Simulation summary

At the Slack's formula on r2SCAN's elastic constants level, LiSbO3 (lithium antimonate) (space group No. 12) shows a κ_lat at 300 K from Slack's equation of 4.2 W/m·K. At the Slack's formula on r2SCAN's elastic constants level, CsFeGeO4 (space group Cc) shows a κ_lat at 300 K from Slack's equation of 1.1 W/m·K. At the Slack's formula on r2SCAN+rVV10's elastic constants level, BaSc2ZrSe6 (space group R-3) shows a κ_lat at 300 K from Slack's equation of 2.7 W/m·K. According to Slack's formula on r2SCAN+rVV10's elastic constants, RbPaS3 (space group No. 221) has a κ_lat at 300 K from Slack's equation of 6.9 W/m·K. According to Slack's formula on r2SCAN's elastic constants, BaZnAs2 (space group No. 44) has a κ_lat at 300 K from Slack's equation of 5.5 W/m·K. At the Slack's formula on PBEsol's elastic constants level, Tl2HgBr4 (space group No. 55) shows a κ_lat at 300 K from Slack's equation of 0.2 W/m·K.